DFT results

compound  case  theory  remark  result
bare tungsten(110)  reaction HfCp(NMe2)3 → C11H22HfN3* + H* (by C-H scission; HfCp(NMe2)3 = (cyclopentadienyl)tris(dimethylamido)hafnium) at a full inhibitor layer of trimethoxy(phenyl)silane (bound by SiPh(OMe)3 → SiC9H13O3* + ½ H2; 1.3 per nm²), 1.48 nm² cell, gas at 10 Pa  transition-state theory on rev-vdW-DF2//r2SCAN+rVV10  not checked against measurements; with estimated vibrations  Arrhenius E_a of the reaction from the adsorbed state at 250 °C 0.72 eV; log10(k/s⁻¹) from the adsorbed state at 250 °C 1.2; log10 of the reactive sticking coefficient at 250 °C -9.0
amorphous Al2O3 with 7.2 OH/nm²  reaction [CH3O3S]* + MoCl5 → Cl* + [CH3O3S]MoCl4 at a full inhibitor layer of methanesulfonic acid (bound by MeSO3H + OH* → CH3SO3* + H2O; 3.6 per nm²), 1.11 nm² cell, gas at 10 Pa  transition-state theory on rev-vdW-DF2//r2SCAN+rVV10  not checked against measurements; from a constrained structure, not a true saddle; one patch of a glass that a learned potential made; the slab has a lower form; the true top may be higher; with estimated vibrations  Arrhenius E_a of the reaction from the adsorbed state at 400 °C 1.24 eV; log10(k/s⁻¹) from the adsorbed state at 400 °C 3.9; log10 of the reactive sticking coefficient at 400 °C -9.8
amorphous Si3N4 with 4.3×10¹⁴ cm⁻² NH2 and 4.3×10¹⁴ cm⁻² NH  reaction N-H* + MoO2Cl2 → N-MoO2Cl* + HCl at a full inhibitor layer of butanoic acid (bound by nPrCOOH + NH2* → C4H7O2* + NH3; 4.3 per nm²), less one molecule per cell,, 1.16 nm² cell, gas at 10 Pa  transition-state theory on rev-vdW-DF2//r2SCAN+rVV10  not checked against measurements; its edge-sharing tetrahedra may be unusually reactive; one patch of a glass that a learned potential made; the slab has a lower form; with estimated vibrations  Arrhenius E_a of the reaction from the adsorbed state at 400 °C 1.37 eV; log10(k/s⁻¹) from the adsorbed state at 400 °C 3.0; lg(k_rev/s⁻¹), T = 400 °C 10.9; log10 of the reactive sticking coefficient at 400 °C -9.8
amorphous SiO2 with 4.1 OH/nm²  reaction [C4H10O3P]* + Ru(PhEt)(Et-chd) → [C4H10O3P]Ru(PhEt)* + Et-chd (Ru(PhEt)(Et-chd) = (1-ethyl-1,4-cyclohexadiene)(ethylbenzene)ruthenium) at a full inhibitor layer of butylphosphonic acid (bound by BuPO3H2 + OH* → PC4H10O3* + H2O; 3.4 per nm²), less one molecule per cell,, 1.45 nm² cell, gas at 10 Pa  transition-state theory on rev-vdW-DF2//r2SCAN+rVV10  not checked against measurements; from a constrained structure, not a true saddle; one patch of a glass that a learned potential made; the constraint may raise the top; the products lie above the transition state; the slab has a lower form; with estimated vibrations  Arrhenius E_a of the reaction from the adsorbed state at 250 °C 2.70 eV; log10(k/s⁻¹) from the adsorbed state at 250 °C -13.0; log10 of the reactive sticking coefficient at 250 °C -24.7
bare ruthenium(0001)  reaction Hf(NEtMe)4 → C12H31HfN4* + H* (by C-H scission; Hf(NEtMe)4 = tetrakis(ethylmethylamido)hafnium) at a full inhibitor layer of ethanol (bound by EtOH → C2H5O* + ½ H2; 5.7 per nm²), less one molecule per cell,, 1.57 nm² cell, gas at 10 Pa  transition-state theory on rev-vdW-DF2//r2SCAN+rVV10  not checked against measurements; with estimated vibrations  Arrhenius E_a of the reaction from the adsorbed state at 250 °C 0.83 eV; log10(k/s⁻¹) from the adsorbed state at 250 °C 1.8; lg(k_rev/s⁻¹), T = 250 °C 6.4; log10 of the reactive sticking coefficient at 250 °C -13.5
bare molybdenum(110)  reaction Mo(NMe2)4 → Mo(NMe2)3* + NMe2* (Mo(NMe2)4 = tetrakis(dimethylamido)molybdenum) at a full inhibitor layer of bis(dimethylamino)dimethylsilane (bound by SiMe2(NMe2)2 → SiC6H17N2* + ½ H2; 2.0 per nm²), less one molecule per cell,, 1.54 nm² cell, gas at 10 Pa  transition-state theory on optB88-vdW//r2SCAN+rVV10  not checked against measurements; from a constrained structure, not a true saddle; the inhibitors move aside, over an unknown barrier; with estimated vibrations  Arrhenius E_a of the reaction from the adsorbed state at 250 °C 0.27 eV; log10(k/s⁻¹) from the adsorbed state at 250 °C 10.5; lg(k_rev/s⁻¹), T = 250 °C 6.8; log10 of the forward rate per site in s⁻¹ at 250 °C, ignoring the reverse reaction 4.1
amorphous Ta2O5 with 4.7 OH/nm²  reaction O-H* + SiMe2(NMe2)2 → O-SiMe2(NMe2)* + HNMe2 (SiMe2(NMe2)2 = bis(dimethylamino)dimethylsilane), 1.27 nm² cell, gas at 10 Pa  transition-state theory on r2SCAN+rVV10  this method missed its lab check on sticking probabilities; a lower path may exist; one patch of a glass that a learned potential made; the saddle may be that of another motion; the slab has a lower form; with estimated vibrations  Arrhenius E_a of the reaction from the adsorbed state at 250 °C 0.49 eV; log10(A / s⁻¹) for the reaction from the adsorbed state at 250 °C 14.5; log10(k/s⁻¹) from the adsorbed state at 250 °C 9.8; lg(k_rev/s⁻¹), T = 250 °C 3.7; log10 of the reactive sticking coefficient at 250 °C 0.0
amorphous HfO2 with 6.7 OH/nm²  reaction O-H* + HfCp(NMe2)3 → O-Hf(C5H5)(NMe2)2* + HNMe2 (HfCp(NMe2)3 = (cyclopentadienyl)tris(dimethylamido)hafnium) at a full inhibitor layer of (dimethylamino)trimethylsilane (bound by SiMe3(NMe2) + H* → SiC3H9* + C2H7N; 2.5 per nm²), 1.19 nm² cell, gas at 10 Pa  transition-state theory on HSE06-D3(BJ)//r2SCAN+rVV10  not checked against measurements; a surface atom is drawn up, over an unknown barrier; an unconfirmed saddle; one patch of a glass that a learned potential made; with estimated vibrations  Arrhenius E_a of the reaction from the adsorbed state at 250 °C 2.10 eV; log10(k/s⁻¹) from the adsorbed state at 250 °C -12.1; lg(k_rev/s⁻¹), T = 250 °C 6.3; log10 of the reactive sticking coefficient at 250 °C -23.1
bare copper(111)  reaction [C4H9S]* + Ta(NMe2)5 → NMe2* + [C4H9S]Ta(NMe2)4 (Ta(NMe2)5 = pentakis(dimethylamido)tantalum) at a full inhibitor layer of butanethiol (bound by BuSH → C4H9S* + ½ H2; 6.1 per nm²), 1.48 nm² cell, gas at 10 Pa  transition-state theory on r2SCAN+rVV10  not checked against measurements; a surface atom is drawn up, over an unknown barrier; an inhibitor lifts off the surface, over an unknown barrier; from a constrained structure, not a true saddle; includes a rearrangement of the surface; the top may be a constrained point on the way into the layer; with estimated vibrations  Arrhenius E_a of the reaction from the adsorbed state at 250 °C 3.34 eV; log10(A / s⁻¹) for the reaction from the adsorbed state at 250 °C 14.1; log10(k/s⁻¹) from the adsorbed state at 250 °C -18.0; log10 of the reactive sticking coefficient at 250 °C -33.9
clean TiN(100)  reaction [C6H6N]* + TiCl4 → Cl* + [C6H6N]TiCl3 at a full inhibitor layer of aniline (bound by aniline → C6H6N* + ½ H2; 4.5 per nm²), 1.78 nm² cell, gas at 10 Pa  transition-state theory on optB88-vdW//r2SCAN+rVV10  not checked against measurements; from a constrained structure, not a true saddle; its electronic state is in doubt; the true top may be higher; with estimated vibrations  Arrhenius E_a of the reaction from the adsorbed state at 250 °C 2.54 eV; log10(k/s⁻¹) from the adsorbed state at 250 °C -13.4